With rev-vdW-DF2, we obtain for Mg2Ge3ZnO6 (#6) a heat of formation of -1.7 eV/atom. Calculations on PdPt2NiSc4 (#166) with PBEsol yield a heat of formation of -1.0 eV/atom. With r2SCAN, we obtain for VLi3S3Te (#160) a heat of formation of -1.2 eV/atom. Calculations on GaCoMo4S8 (#216) with BEEF-vdW (remark: doubtful: it includes the strain energy of another functional's geometry) yield a heat of formation of -0.7 eV/atom.